- Hf4N3 (space group R-3m), +3% biaxial strain in the (0001) plane, other dimensions held: TM D(E) averaged from about 0.2 eV below to about 0.2 eV above E<sub>F</sub> 0.346 states/eV per atom
- CdPd<sub>7</sub> (space group Fm-3m, no. 225), biaxially strained by -2.4% in the (110) plane: DFT-r2SCAN D(E) averaged from about 0.2 eV below to about 0.2 eV above E<sub>F</sub> 1.259 states/eV per atom, energy relative to the unstrained structure 12.69 meV per atom, half-trace of the in-plane stress tensor (compression negative) -5.453 GPa